Compound & Space group & Case & Method & Remark & Result \\
\hline
Mg2Zn2SeTe3 & Cm & fixed Mg2Zn2STe3 cell & r2SCAN+D3(BJ)-ATM & - & mean electronic dielectric constant ε∞ 6.047; long-wavelength refractive index n∞ averaged over polarisation directions 2.459 \\
YAgSe2 & P-421m & - & DFT (PBEsol) & doubtful & mean electronic dielectric constant ε∞ 9.606; long-wavelength refractive index n∞ averaged over polarisation directions 3.099 \\
La2CN2O2 & P-3m1 & - & DFT-LDA & - & mean electronic dielectric constant ε∞ 4.270; long-wavelength refractive index n∞ averaged over polarisation directions 2.066; birefringence (ne − no) 0.310 \\
Y2AlGaO6 & P21/c & - & DFT (PBEsol) & - & mean electronic dielectric constant ε∞ 4.335; long-wavelength refractive index n∞ averaged over polarisation directions 2.082 \\